DFT results

gaseous CCl2, name: dichloromethylene
functional: binary-encounter-Bethe (BEB) theory on Hartree-Fock orbitals with an ωB97M-V threshold
remark: not checked against measurements
energy of the electron-impact ionisation cross-section maximum: 73 eV

a 2-atom Ir cluster on α-cristobalite SiO2(101) with 4.9 Si-H per nm², lowest form found, including any reaction with the surface
functional: rev-vdW-DF2
remark: the same calculation in r2SCAN+rVV10 missed its lab check; it reacts with the surface, and a lower structure may well be missing
E/atom above the bulk metal: 2.85 eV
binding energy per atom relative to free atoms (positive = bound): 4.86 eV

amorphous In-Ga oxide (In:Ga = 1:1), O atom (bonded to 3 In and 1 Ga; 3.58 Å from the defect) at an O vacancy (charge 0; the missing O was bonded to 4 In; nearest metals In at 1.7 Å, In at 2.1 Å, In at 2.5 Å, In at 2.6 Å and Ga at 3.8 Å)
functional: LAK on r²SCAN geometries
remark: such values missed their lab check; a learned potential made the glass; includes a lasting rearrangement of the glass
¹⁷O QCC (C_Q): 1.21 MHz

gas-phase dissociative ionization e⁻ + GaCl2(NMe2) → GaCl(NMe2)⁺ + Cl + 2 e⁻
functional: r²SCAN-D4//ωB97X-D3(BJ)
remark: not checked against measurements
minimum energy thermochemically required for the reaction at 0 K: 11.63 eV

t-phase (P42/nmc) HfO$_2$ with Si dopants on 6.25% of cation sites and non-charge-compensating vacancies on 3.12% of O sites, unstressed, disorder represented by a single Hf$_{30}$Si$_2$O$_{62}$ quasirandom cell
functional: r²SCAN+rVV10
remark: not checked against measurements
smallest pseudocubic lattice constant: 5.013 Å
second-longest pseudocubic lattice parameter: 5.033 Å
largest pseudocubic lattice parameter: 5.177 Å

4H-SiC (P63mc) with N on 1.56% of the Si sites (7.6×10²⁰ cm⁻³), periodic array of neutral dopants, site beside 4 C (quasi-cubic), at the undoped r2SCAN lattice, site symmetry m, no spin-orbit coupling
functional: LAK on r²SCAN geometries
remark: not checked against measurements; another form is close in energy, and other methods may prefer it; the valence band edge is ill-defined
theoretical mean energy of the second-lowest minority-spin impurity band in the gap (above the valence band edge): 2.32 eV
theoretical bottom of the second-lowest minority-spin impurity band in the gap (above the valence band edge): 2.10 eV
theoretical top of the second-lowest minority-spin impurity band in the gap (above the valence band edge): 2.42 eV
filling of the second-lowest minority-spin impurity band in the gap: 0.0 %
share on N of the second-lowest minority-spin impurity band in the gap: 26 %
2nd-lowest minority-spin in-gap IB weight on N's neighbors: 33 %

amorphous In2O3, In atom (bonded to 5 O; to 6 O without the defect; 2.37 Å from the defect) at an O vacancy holding one H (charge +1; as H on metal; the missing O was bonded to 4 In; nearest metals In at 2.0 Å, In at 2.1 Å, In at 2.4 Å, In at 2.4 Å and In at 3.7 Å)
functional: r2SCAN meta-GGA
remark: not checked against measurements; a learned potential made the glass; without the cell's charged background, about 0.2 eV higher per unit of positive charge; with the core hole its sign may differ
In 1s XPS binding energy shift (initial-state approximation) referenced to the mean of all In sites in the defect-free film: 0.19 eV
initial-state In 1s core-level binding energy shift relative to the same atom in the defect-free structure: 0.46 eV

amorphous InGaZnO$_4$ with a low mass density of 4.75 g cm⁻³, Ga atom (bonded to 4 O at 1.80 to 1.92 Å), defect-free, melt-quenched sample 7
functional: HSE06 on r²SCAN geometries
remark: such values missed their lab check; a learned potential made the glass
⁷¹Ga C_Q: 17.9 MHz

reaction cyclo[C(CH2CH3)CH2CHCHCHCH]* → PhEt* + H* on Mo(321), PhEt: ethylbenzene
functional: rev-vdW-DF2
remark: this method missed its lab check
transition-state energy relative to the adsorbed reactant: 0.24 eV

gaseous HfHF3, name: trifluorohydridohafnium
functional: binary-encounter-Bethe (BEB) theory on Hartree-Fock orbitals with an ωB97M-V threshold
remark: not checked against measurements; Hartree-Fock's electronic state may differ from DFT's
total electron-impact ionization cross section at 200 eV: 5.85 Å²
total electron-impact ionization cross section at 500 eV: 3.85 Å²
total electron-impact ionization cross section at 1000 eV: 2.45 Å²

reaction SiCH3* + H* → CH4* + Si* on Si-terminated tetragonal MoSi2(112) precovered with 14.5 O per nm², 1.24 nm² surface supercell
functional: optB88-vdW//rev-vdW-DF2
remark: the same calculation in rev-vdW-DF2 missed its lab check on clean surfaces' barriers; the layer has a lower arrangement that the search missed; the surface itself rearranges; the layer rearranges into a higher form than its reference, and a lower one may exist; may include a further rebuilding of the surface
ΔE$_a$,app (covered − clean), with gas-phase reference states: 0.93 eV

clean (111) facet of Cu$_2$O, ordered monolayer of the thiol C2H6S (R-SH → RS* + H*, R = ethyl, H* on a surface anion), molecular coverage 4.84 nm⁻², 3 per periodic cell
functional: rev-vdW-DF2
remark: this kind of calculation missed its lab check; a non-stoichiometric surface may be more stable; the molecules pull a cation off the surface, and may etch it
adlayer thickness from the outermost atom of the uncoated surface to that of the adsorbates, disregarding hydrogen: 3.5 Å

(2×1)-reconstructed Si(001) slab with the remaining surface sites capped by Cl atoms, reaction SbH3(g) → SbH2* + H* (dissociative adsorption) at the two atoms of one dimer (bare Si and bare Si), 2.36 nm² surface cell
functional: r²SCAN+rVV10
outward dipole change Δμ per cell (TS − initial surface): 0.45 e Å
transition-state Hirshfeld charge of the reacting antimony atom: 0.33 e
transition-state Hirshfeld charge of the reacting hydrogen atom: -0.03 e
change in the cell's outward dipole (with the products adsorbed, from the surface before the step): 0.17 e Å

amorphous ZrO2 on amorphous SiO2, model's 2 O atoms bonded to two Zr in the amorphous ZrO2 in a stack
functional: PBEsol on HSE06 geometries
remark: atoms' shifts narrowly missed their lab check; one small model of the interface
average initial-state binding-energy shift ΔE$_B$ of the O 1s level from its mean in the interior of the amorphous ZrO$_2$: -0.34 eV
lower end of the range of initial-state O 1s binding energy shifts from the average line inside the amorphous ZrO$_2$: -0.52 eV
highest initial-state O 1s binding energy shift with respect to the average inside the a-ZrO$_2$: -0.16 eV

5-coordinate surface site on α-AlF$_3$(01$\bar{1}$2), reaction Al* + CO(g) → Al(CO)* at a top Al atom (originally bonded to 5 F), surface unit cell of 1.92 nm²
functional: RPBE//r²SCAN+rVV10
remark: not checked against measurements
ΔE$_{uptake}$ of the ligand: -0.43 eV

tetragonal (P42/nmc) HfO$_2$ co-doped with Al on 6.25% and Ti on 3.12% of the cation sites, with compensating vacancies on 1.56% of the O sites, unstressed, disorder represented by a single Hf$_{29}$Al$_2$TiO$_{63}$ quasirandom cell
functional: HSE06 on r²SCAN+rVV10 geometries
remark: not checked against measurements; the tetragonal cell is distorted, and is tetragonal only on average
theoretical band gap (counting any defect levels): 4.8 eV

wurtzite GaN with B on 8.33% of the cation sites, stress-free, one quasi-random Ga44B4N48 cell
functional: r²SCAN+rVV10
effective coordination number of Ga: 4.0
mean interatomic distance from Ga to its bonded neighbors: 1.938 Å
effective coordination number of B: 3.9
mean interatomic distance from B to its bonded neighbors: 1.650 Å
effective coordination number of N: 3.7
mean interatomic distance from N to its bonded neighbors: 1.889 Å

the gas-phase dissociation AlMe(tBu) → AlMe + tBu
functional: r²SCAN-D4//ωB97X-D3(BJ)
remark: not checked against measurements
0 K bond dissociation energy: 1.37 eV

clean Ru(0001), Mo atom (in ClMoO; bonded to O and Cl, and to 2 Ru of the surface) of reacted MoOCl4 (split into ClMoO (on Ru) and 3 × Cl (on Ru)), 0.99 nm⁻² coverage
functional: r²SCAN+rVV10
remark: other products may be lower
d(Mo–O): 1.78 Å
d(Mo–Cl): 2.28 Å
length of the shortest bond from molybdenum to surface ruthenium: 2.30 Å
d$_{max}$(Mo–Ru_surf): 2.50 Å
height above the topmost non-hydrogen atom of the adsorbate-free surface: 1.9 Å

polar orthorhombic (Pca21) ZrO$_2$ with Al on 3.12% of the cation sites and F on 1.56% of the anion sites, zero stress, single Zr$_{31}$AlO$_{63}$F SQS, homogeneous polarization switching via Pbcm, O ions crossing the cation planes
functional: r2SCAN meta-GGA
remark: not checked against measurements
polarisation switching barrier: 138.8 meV per formula unit
total energy change on polarization reversal with the dopant configuration frozen: 0.1 meV per formula unit
half of the polarisation reversal 2P_s along the c-axis: 70.4 μC cm⁻²

Ti(0001) with 3.4 F/nm² on the terrace, etch step *TiF2 + *F → TiF3(g) (the Ti is an adatom, and takes F from the terrace), surface unit cell of 1.19 nm²
functional: r²SCAN+rVV10
remark: r2SCAN+rVV10's magnetism here may be an artefact; the saddle may be that of another motion
zero-point energy correction to the barrier height: -0.03 eV

B-doped wurtzite AlN with B on 25% of cation sites, filling adjacent (0001) planes one after another, fully relaxed Al$_{36}$B$_{12}$N$_{48}$ supercell
functional: DFT (PBEsol)
c-axis longitudinal acoustic velocity with piezoelectric stiffening: 11.50 km/s

dissociation of adsorbed SiI$_3$OCH$_3$ into adsorbed CH$_3$O and SiI$_3$ on the Si-terminated NbSi$_2$(10$\bar{1}$2) surface
functional: r²SCAN+rVV10//rev-vdW-DF2
remark: not checked against measurements
reaction energy E$_{rxn}$, non-interacting separate adsorbates: -1.24 eV

the gas-phase dissociative ionization e⁻ + HfF3 → HfF2 + F⁺ + 2 e⁻
functional: r²SCAN-D4//ωB97X-D3(BJ)
remark: not checked against measurements; the spin-orbit correction may lower a closed shell slightly too much
minimum energy thermochemically required for the reaction at 0 K: 24.48 eV

the aqueous equilibrium C4H6NO4⁻ ⇌ C4H5NO4²⁻ + H⁺, ligand, in any protonation state: L-aspartate
functional: ωB97M-V/SMD//B3LYP-D4 with 12 explicit outer waters
remark: the method's mean absolute error on like measurements is 1.1 log units
pKa value at 25 °C: 8.7
standard reaction free energy ΔG° at 25 °C: 49.6 kJ mol⁻¹

adsorbed PF$_3$ on the Ru/Si-terminated (110) surface of CsCl-type RuSi
functional: rev-vdW-DF2
adsorption-induced change in zero-point energy: 0.05 eV
net Bader charge of the adsorbate: -0.03 e
work function change upon adsorption at one adsorbate per 0.97 nm²: 0.11 eV
wavenumber of the stiffest harmonic adsorbate mode: 821 cm-1

the reaction NiCl2* + SiI3* → NiCl* + SiClI3* on Ni-terminated δ-Ni2Si(100) (axes b < a < c)
functional: rev-vdW-DF2
remark: this method missed its lab check; the path may rise further; only an estimate, as no saddle converged; further bonds break past the saddle; the top lies below the separated reactants or products
E$_{TS}$ − E$_{IS}$, with the reactants adsorbed separately as the initial state: 1.03 eV

dissociation of adsorbed CH$_2$C(C)NH$_2$ into adsorbed CHC(C)NH$_2$ and H on Co(0001)
functional: rev-vdW-DF2
remark: this method missed its lab check
transition-state energy relative to the adsorbed reactant: 0.48 eV

CH3CH2CH adsorbed on Rh(111)
functional: rev-vdW-DF2
remark: this method missed its lab check; some starts fell apart, so it may be short-lived
E$_{form}$ using CH$_4$ gas and H$_2$ gas as references: 1.61 eV

first saddle point on the reaction path for Si–N bond breaking by water with H$_3$PO$_4$ assistance in the water-solvated SiN_x model cluster Si(NH$_2$)$_2$F-NHSiH$_3$, 3 further explicit waters, etchant at 1 mol/L, associative path; at this point: Si-O forms
functional: ωB97M-V/SMD//B3LYP-D4
Wiberg bond index (WBI) for the Si-N bond to the departing group: 0.87
charge of the central Si in Knizia's intrinsic atomic orbital scheme: 1.87 e
IAO-derived partial atomic charge on the N being displaced: -1.18 e
Si-O WBO (bond being formed): 0.14

HfCl$_4$ on an initially clean (100) surface of Si$_{0.5}$Ge$_{0.5}$ with tilted (buckled) dimers in a p(2×2) arrangement, undissociated, 0.82 molecules/nm²
functional: ωB97M-V//r²SCAN+rVV10
remark: the same calculation in r2SCAN+rVV10 missed its lab check; one random arrangement of the alloy
E$_{ads}$ (negative for stable adsorption): -1.69 eV

3C-SiC (F-43m), Mo on Si's site
functional: DD-RSH-CAM
zero-phonon energy for hole capture at a centre of charge 0: 1.33 eV
structural relaxation energy after a defect of charge 0 captures a hole: 0.31 eV
average phonon energy ⟨ħω⟩ for hole trapping at a defect of charge 0: 92 meV
Huang–Rhys factor S (lower bound, hole capture, q = 0): 3.4
classical NMP hole-capture barrier (initial charge state 0): 0.82 eV
emission maximum assuming radiative hole capture by a center of charge 0: 1.01 eV